DFT-r2SCAN predicts that the (100) surface of HfTa4C5 in C2/m (13.7 Å film) (remark: doubtful: it includes the strain energy of another functional's geometry) has a surface energy per unit area of 3.7 J m-2.
DFT-PBEsol gives the (010) surface of SiGe2N4 in P21/m (6.0 Å film) a calculated E_g^dir of 1.445 eV.